Computed values

We ran r2SCAN+rVV10 on AgSnP2Se6 [C2] and found that its layer exfoliation energy is 17.5 meV/Å², its E$_{exf}$ per atom is 66 meV/atom, its Fermi-level DOS of the isolated layer is 0.46 per eV per atom, its monolayer WF is 5.13 eV and its overall nucleus-to-nucleus thickness of the 2D sheet is 3.54 Å. When orthorhombic PdSeS [#19] is calculated with r2SCAN+rVV10, the layer exfoliation energy is 26.4 meV/Å², the E$_{exf}$ per atom is 142 meV/atom, the monolayer ionization potential is 5.69 eV and the electron affinity of an isolated layer is 4.13 eV.